Q: What does r2SCAN+rVV10 give for a 4-atom Mo cluster on α-cristobalite SiO2(101) with 4.9 Cl per nm² (lowest heaped or upright form)?
A: The shortest Mo-Mo distance within the cluster is 2.19 Å, the shortest distance to a surface O atom is 2.24 Å, the net Bader charge on the cluster is 0.92 e, the net Hirshfeld spin moment on the cluster is 0.1 μB and the adhesion energy against the free cluster frozen in this shape (positive if bound) is 2.31 eV.